Calculated properties

1. LaRu3Si2 (P6/mmm), started as P63/m: LDA electronic DOS in a window of about ±0.4 eV centered on the Fermi energy 0.849 states/eV per atom
2. TaW3S8 (Cm), +2% biaxial strain in the (100) plane, other dimensions held: PBE (remark: doubtful) electronic DOS in a window of about ±0.4 eV centered on the Fermi energy 0.216 states/eV per atom